V(Nb) migration in niobium silicide (Nb5Si3) (I4/mcm) (path: the easiest) was studied in r2SCAN on a learned potential's paths, where its migration energy equals 0.87 eV.
The (100) surface plane of L21 GaHfNi2 (half a plane of Ni termination above HfGa) was studied in r²SCAN, where its E_surf equals 2.30 J m⁻².
The (0001) surface plane of C40 CrSi2 (CrSi2 termination above CrSi2, from the bulk band edges) was studied in r²SCAN, where its ionization potential (IP) equals 4.12 eV.
The O self-interstitial (O(i)) in BaTeO3 (P2_1/m) (growth conditions most conducive to defect formation) was studied in r2SCAN with HSE06 band edges (remark: further charges may be stable), where its formation energy for EF in the middle of the band gap equals 1.63 eV.
Within r²SCAN, the (10-11) surface plane of Zr2Co3Sn2 intermetallic (R3m) (half a plane of Sn termination above Zr and, on the other side, half a plane of Sn termination above Co, Zr, Co, Sn and Co) is found to have an average surface formation energy of 1.89 J m⁻² and a mean tensile surface stress averaged over in-plane directions of 1.7 N/m.
Within r2SCAN+rVV10, the (010) surface of C3H12NNaO8P2 (P-1) (ending in O over H) is found to have a Δz of surface O (positive away from the slab center) of -0.01 Å.
Within r²SCAN, the (10-10) surface plane of zirconium oxide (Zr3O) (P6_322) (Zr2O termination above Zr2O) is found to have a work function of 3.22 eV.
Within HSE, Ge on Zr's site next to interstitial O in monoclinic ZrO2 (P21/c) is found to have a (-2/-4) transition level above the valence band of 4.00 eV and a (-2/-4) transition level below the conduction band of 1.21 eV.
Within HSE, an Ag substitutional on Cd paired with a P substitutional on Te (Ag(Cd)–P(Te)) in cadmium telluride (CdTe) is found to have a (-1/-2) double acceptor level above the valence band of 0.84 eV and a (-1/-2) double acceptor level below the conduction band of 0.68 eV.
Within r2SCAN with HSE06 band edges, Li on Cd's site in Ag2CdO4 (I41/a) (in equilibrium with the phases into which the crystal would decompose) is found to have a formation energy for EF in the middle of the band gap of 1.94 eV.
Within r²SCAN, the (111) surface plane of barium indium iridium oxide (Ba2InIrO6) (Fm-3m) (half a plane of In termination above BaO3) is found to have an Ir magnetic moment (topmost sites, within atomic spheres) of 1.01 μ_B.
A H substitutional on N (H(N)) in sinoite (Si2ON2) (growth conditions most conducive to defect formation) was studied in r2SCAN with HSE06 band edges (remark: further charges may be stable), where its formation energy at the VBM for charge state +2 equals -0.41 eV, its formation energy at the VBM for charge state +1 equals 2.02 eV, its formation energy at the VBM for charge state 0 equals 3.57 eV, its formation energy at the VBM for charge state -1 equals 8.65 eV, its formation energy at the VBM for charge state -2 equals 13.58 eV and its formation energy at the VBM for charge state -3 equals 20.67 eV.
Within r2SCAN with HSE06 band edges, interstitial Ba in BaWO4 (P21/c) (remark: further charges may be stable) is found to have an emission bandwidth at 300 K for hole capture by a center of charge +1 of 0.66 eV.
Within r²SCAN, the (011) surface plane of Sc5As4Te (Immm) (half a plane of Te termination above Sc) is found to have a work function of 3.99 eV.
A Cd antisite on the Ba site (Cd(Ba)) in barium copper cadmium sulfide (Ba2Cu2Cd2S5) (C2/m) was studied in r2SCAN with HSE06 band edges, where its emission bandwidth at 300 K for hole capture by a center of charge -1 equals 0.42 eV.
A vacancy on the Cs sublattice (V(Cs)) in Cs2UO9P2 (Pmmn) (Wyckoff position 4f (0.57, 0.25, 0.49)) was studied in r2SCAN with HSE06 band edges (remark: further charges may be stable), where its (0/-1) acceptor level above the valence band equals 1.59 eV and its (0/-1) acceptor level below the conduction band equals 2.76 eV.